Q: What does ωB97M-V//ωB97X-D3(BJ) give for the gas-phase dissociation P(SH)2⁺ → P(SH) + SH⁺ (remark: not checked against measurements; a ground state's spin is unsure)?
A: The 0 K dissociation energy is 5.90 eV.